RPBE//r2SCAN+rVV10 run on bare Si(100) surface, p(2×2) buckled-dimer reconstruction, reaction GaEt3 → GaEt2* + Et* (dissociative adsorption), 1.18 nm² cell (remark: not checked against measurements) finished: adsorption energy before reaction (negative if bound) = 0.04 eV, reaction energy (from the separated reactants to the product) = -1.76 eV, reaction energy (from the separated reactants to the product, at the best site found) = -1.71 eV
rev-vdW-DF2//r2SCAN+rVV10 run on CdF2 surface with (111) orientation, ligand transfer F* + AlCl(CH3)2 → Cl* + AlF(CH3)2, which hands Cl to a top Cd atom (originally bonded to 7 F), 1.50 nm² cell (remark: not checked against measurements) finished: adsorption energy before reaction (negative if bound) = -1.71 eV, reaction energy (from the separated reactants to the separated products) = -0.98 eV
ωB97M-V//r2SCAN+rVV10 run on α-cristobalite SiO2(101) with 4.9 single Si-OH groups per nm², reaction O-Mn(iPr-amd)* + H2 → O-MnH* + HiPr-amd (co-reactant's ligand exchange; following O-H* + Mn(iPr-amd)2 → O-Mn(iPr-amd)* + HiPr-amd; the grafted Mn is bonded to one O and one OH of the surface; iPr-amd = N,N'-diisopropylacetamidinato), 1.63 nm² cell (remark: not checked against measurements) finished: adsorption energy before reaction (negative if bound) = -0.10 eV, reaction energy (from the separated reactants to the separated products) = 1.46 eV, reaction energy (from the separated reactants to the adsorbed products, before desorption) = -0.02 eV, desorption energy of the gaseous product = 1.49 eV
rev-vdW-DF2//r2SCAN+rVV10 run on AlN(10-10), with one OH on each top Al and one H on each top N, reaction O-H* + TiCl4 → O-TiCl3* + HCl (first ligand exchange), 0.93 nm² cell (remark: not checked against measurements) finished: adsorption energy before reaction (negative if bound) = -1.44 eV, reaction energy (from the separated reactants to the separated products, at the best site found) = -0.71 eV